The (010) facet of InGaAl2N4 (C2/m, #12) (film thickness 6.0 Å) was studied in HSE06, where its electron affinity equals 4.47 eV.